Calculated properties

InAg₂Y₂ (No. 127)
functional: r2SCAN
C11: 112 GPa
C12: 49.9 GPa
C13: 62.8 GPa
C33: 85.8 GPa
C44: 39.4 GPa
C66: 29.0 GPa